Simulation summary

1. clean amorphous InGaZnO4 surface, C atom (in C6H18N3Ti; bonded to 3 H and N; one of 6 alike) of reacted Ti(NMe2)4 (split into C6H18N3Ti (on O and Zn) and C2H6N (on Ga)), coverage 0.86 per nm²: HSE06 ΔSCF on r²SCAN+rVV10 geometries (remark: its lab check passed, but had no case like this; one small patch, and a learned potential made the glass; other products may be lower) C 1s binding energy (referenced to the vacuum level of the adsorbate-free surface, calibrated to one measured line) 291.92 eV
2. hydroxylated anatase TiO2(001), with 4.7 terminal OH per nm², C atom (in C6H15O3Ti; bonded to 3 H and C; one of 4 alike) of the adsorbed product of the step O-Ti(OiPr)3* + H2O → O-Ti(OH)(OiPr)2* + iPrOH (earlier: Ti(OiPr)4 binds at O-H and loses OiPr as iPrOH), coverage 0.78 per nm²: HSE06 ΔSCF on r²SCAN+rVV10 geometries (remark: its lab check passed, but had no case like this; the real surface's full reconstruction is left out; the product may have lower forms) C 1s binding energy (referenced to the vacuum level of the adsorbate-free surface, calibrated to one measured line) 289.99 eV
3. a-HfO2 (6.7 OH/nm²), C atom (bonded to 3 H and C) of intact adsorbed EtCOOH, coverage 0.84 per nm²: r²SCAN ΔSCF on r²SCAN+rVV10 geometries (remark: its lab check passed, but had no case like this; one small patch, and a learned potential made the glass) C 1s binding energy (referenced to the vacuum level of the adsorbate-free surface, calibrated to one measured line) 290.18 eV
4. pristine MgO(100), C atom (in CHO2; bonded to H and 2 O) of reacted HCOOH (split into CHO2 (on Mg) and H (on O)), coverage 0.71 per nm²: PBEsol ΔSCF on r²SCAN+rVV10 geometries (remark: other products may be lower; less sure, as electrons probably drifted into a level that the hole pulls down) C 1s binding energy (referenced to the vacuum level of the adsorbate-free surface, calibrated to one measured line) 292.70 eV
5. pristine molybdenum (110) substrate, C atom (in C10H24MoN3; bonded to 3 H and C; one of 6 alike) of reacted Mo(NtBu)2(NMe2)2 (split into C10H24MoN3 (on Mo) and C2H6N (on Mo)), coverage 0.65 per nm²: PBEsol ΔSCF on r²SCAN+rVV10 geometries (remark: its lab check passed, but had no case like this; other products may be lower) C 1s binding energy (referenced to the Fermi level, calibrated to one measured line) 284.75 eV
6. amorphous Al2O3 with 7.2 OH per nm², C atom (bonded to H, 2 C and Co; one of 5 alike) of intact adsorbed CoCp(CO)2, coverage 0.90 per nm²: HSE06 ΔSCF on r²SCAN+rVV10 geometries (remark: its lab check passed, but had no case like this; one small patch, and a learned potential made the glass; the surface is metastable, as it has a lower form) C 1s binding energy (referenced to the vacuum level of the adsorbate-free surface, calibrated to one measured line) 290.77 eV
7. amorphous Si3N4 (NH2: 4.3 nm⁻², NH: 4.3 nm⁻²), C atom (bonded to 3 H and Al; one of 2 alike) of intact adsorbed AlMe2(OiPr), coverage 0.86 per nm²: r²SCAN ΔSCF on r²SCAN+rVV10 geometries (remark: its lab check passed, but had no case like this; one small patch, and a learned potential made the glass; the surface is metastable, as it has a lower form) C 1s binding energy (referenced to the vacuum level of the adsorbate-free surface, calibrated to one measured line) 287.43 eV
8. (101) face of alpha-cristobalite SiO2 carrying 4.9 hydroxyls per square nanometre as single silanols, C atom (in C13H17HfO; bonded to 3 H and C; one of 2 alike) of the adsorbed product of the step O-H* + Hf(MeCp)2Me(OMe) → O-Hf(MeCp)2(OMe)* + CH4, coverage 0.61 per nm²: r²SCAN ΔSCF on r²SCAN+rVV10 geometries (remark: its lab check passed, but had no case like this; the product may have lower forms) C 1s binding energy (referenced to the vacuum level of the adsorbate-free surface, calibrated to one measured line) 290.26 eV
9. NiSi(010) (clean surface, Pnma indexing, b = shortest axis), C atom (bonded to 3 H and Si; one of 3 alike) of intact adsorbed SiMe3(OMe), coverage 0.89 per nm²: r²SCAN ΔSCF on r²SCAN+rVV10 geometries (remark: its lab check passed, but had no case like this; the thin slab distorts; the surface is metastable, as it has a lower form) C 1s binding energy (referenced to the Fermi level, calibrated to one measured line) 284.56 eV
10. bare C54-TiSi2(001), C atom (bonded to 2 O and C, and to Si of the surface) of intact adsorbed EtCOOH, coverage 0.64 per nm²: RPBE ΔSCF on r²SCAN+rVV10 geometries (remark: its lab check passed, but had no case like this; the thin slab distorts; the surface is metastable, as it has a lower form; a bond of the surface opens) C 1s binding energy (referenced to the Fermi level, calibrated to one measured line) 287.13 eV
11. bare Ru(0001), C atom (bonded to H and 2 C, and to 2 Ru of the surface; one of 2 alike) of intact adsorbed Pt(MeCp)Me3, coverage 0.99 per nm²: RPBE ΔSCF on r²SCAN+rVV10 geometries (remark: its lab check passed, but had no case like this; partly dissociated, with a bond stretched by over 18%; at best metastable, as a reacted form is lower) C 1s binding energy (referenced to the Fermi level, calibrated to one measured line) 284.55 eV
12. gaseous dicobalt hexacarbonyl tert-butylacetylene (CCTBA), C atom (bonded to 2 C and 2 Co), isolated molecule: PBEsol ΔSCF on r²SCAN+rVV10 geometries C 1s binding energy (referenced to the vacuum level, calibrated to one measured line) 290.56 eV, carbon 1s core-electron binding energy shift (ΔCEBE) from C bonded to 4 H in gaseous CH4 -0.28 eV
13. bare TiN(100), C atom (bonded to 2 H and 2 C; one of 2 alike) of intact adsorbed BuSH, coverage 0.86 per nm²: RPBE ΔSCF on r²SCAN+rVV10 geometries (remark: its lab check passed, but had no case like this; the hole is probably overscreened in this small cell) C 1s binding energy (referenced to the Fermi level, calibrated to one measured line) 286.43 eV
14. H–Si(111) (one Si–H bond per top-layer atom), C atom (in C5H3F6O2; bonded to 3 F and C; one of 2 alike) of reacted hexafluoroacetylacetone (enol) (turned into C5H3F6O2 (with H from the slab, on Si)), coverage 0.87 per nm²: HSE06 ΔSCF on r²SCAN+rVV10 geometries (remark: its lab check passed, but had no case like this; other products may be lower; less sure, as electrons probably drifted into a level that the hole pulls down) C 1s binding energy (referenced to the vacuum level of the adsorbate-free surface, calibrated to one measured line) 297.29 eV
15. pristine rhodium (111) substrate, C atom (in C4H9S; bonded to 2 H, C and S) of reacted BuSH (split into C4H9S (on Rh) and H (on Rh)), coverage 1.01 per nm²: RPBE ΔSCF on r²SCAN+rVV10 geometries (remark: its lab check passed, but had no case like this; other products may be lower) C 1s binding energy (referenced to the Fermi level, calibrated to one measured line) 284.81 eV
16. gaseous tris(acetylacetonato)indium (In(acac)3), C atom (bonded to 3 H and C; one of 6 alike), isolated molecule: HSE06 ΔSCF on r²SCAN+rVV10 geometries (remark: its lab check passed, but lacked some of these elements) C 1s binding energy (referenced to the vacuum level, calibrated to one measured line) 290.49 eV, carbon 1s core-electron binding energy shift (ΔCEBE) from C bonded to 4 H in gaseous CH4 -0.35 eV
17. pristine copper (111) substrate, C atom (bonded to 3 C, and to Cu of the surface) of intact adsorbed benzaldehyde, coverage 1.14 per nm²: r²SCAN ΔSCF on r²SCAN+rVV10 geometries (remark: its lab check passed, but had no case like this) C 1s binding energy (referenced to the Fermi level, calibrated to one measured line) 284.58 eV
18. pristine NiAl(110), C atom (bonded to 2 Ni and 3 Al of the surface) of reacted CF (split into C (on Al and Ni) and F (on Al)), coverage 1.08 per nm²: r²SCAN ΔSCF on r²SCAN+rVV10 geometries (remark: its lab check passed, but had no case like this; other products may be lower) C 1s binding energy (referenced to the Fermi level, calibrated to one measured line) 282.44 eV
19. pristine iridium (111) substrate, C atom (in CH3; bonded to 3 H, and to Ir of the surface) of the adsorbed product of the step NMe2* → NMe* + CH3* (earlier: NMe2 is adsorbed alone), coverage 0.98 per nm²: r²SCAN ΔSCF on r²SCAN+rVV10 geometries (remark: its lab check passed, but had no case like this; the product may have lower forms) C 1s binding energy (referenced to the Fermi level, calibrated to one measured line) 282.71 eV
20. gaseous ethylbenzene (PhEt), C atom (bonded to 3 H and C), isolated molecule: HSE06 ΔSCF on r²SCAN+rVV10 geometries C 1s binding energy (referenced to the vacuum level, calibrated to one measured line) 290.46 eV, carbon 1s core-electron binding energy shift (ΔCEBE) from C bonded to 4 H in gaseous CH4 -0.38 eV
21. bare bixbyite In2O3(111), C atom (in C5H7O2; bonded to H and 2 C) of reacted acetylacetone (enol) (split into C5H7O2 (on In) and H (on O)), coverage 0.56 per nm²: PBEsol ΔSCF on r²SCAN+rVV10 geometries (remark: other products may be lower) C 1s binding energy (referenced to the vacuum level of the adsorbate-free surface, calibrated to one measured line) 289.59 eV
22. gaseous (3-aminopropyl)triethoxysilane (APTES), C atom (bonded to 2 H, O and C; one of 3 alike), isolated molecule: PBEsol ΔSCF on r²SCAN+rVV10 geometries C 1s binding energy (referenced to the vacuum level, calibrated to one measured line) 291.83 eV, carbon 1s core-electron binding energy shift (ΔCEBE) from C bonded to 4 H in gaseous CH4 0.99 eV
23. gaseous tris(acetylacetonato)gallium (Ga(acac)3), C atom (bonded to H and 2 C; one of 3 alike), isolated molecule: RPBE ΔSCF on r²SCAN+rVV10 geometries (remark: its lab check passed, but lacked some of these elements) C 1s binding energy (referenced to the vacuum level, calibrated to one measured line) 289.28 eV, carbon 1s core-electron binding energy shift (ΔCEBE) from C bonded to 4 H in gaseous CH4 -1.56 eV
24. bare InP(110), C atom (bonded to 2 O and C) of intact adsorbed acetic acid, coverage 0.68 per nm²: r²SCAN ΔSCF on r²SCAN+rVV10 geometries (remark: its lab check passed, but had no case like this; less sure, as electrons probably drifted into a level that the hole pulls down) C 1s binding energy (referenced to the vacuum level of the adsorbate-free surface, calibrated to one measured line) 293.67 eV
25. pristine AlN(10-10), C atom (in C4H12NSi; bonded to 3 H and Si; one of 2 alike) of reacted SiMe3(NMe2) (split into C4H12NSi (on Al and N) and CH3 (on Al)), coverage 1.08 per nm²: HSE06 ΔSCF on r²SCAN+rVV10 geometries (remark: its lab check passed, but had no case like this; other products may be lower) C 1s binding energy (referenced to the vacuum level of the adsorbate-free surface, calibrated to one measured line) 289.18 eV
26. gaseous methoxo(methyl)bis(methylcyclopentadienyl)zirconium (Zr(MeCp)2Me(OMe)), C atom (bonded to 3 H and O), isolated molecule: RPBE ΔSCF on r²SCAN+rVV10 geometries (remark: its lab check passed, but lacked some of these elements) C 1s binding energy (referenced to the vacuum level, calibrated to one measured line) 291.59 eV, carbon 1s core-electron binding energy shift (ΔCEBE) from C bonded to 4 H in gaseous CH4 0.74 eV
27. Si-terminated bare CoSi2(111) surface (outermost trilayer Si-Co-Si), C atom (in C2H5; bonded to 2 H and C, and to Si of the surface) of reacted ZnEt2 (split into C2H5Zn (on Co and Si) and C2H5 (on Si)), coverage 0.91 per nm²: PBEsol ΔSCF on r²SCAN+rVV10 geometries (remark: its lab check passed, but had no case like this; other products may be lower) C 1s binding energy (referenced to the Fermi level, calibrated to one measured line) 283.42 eV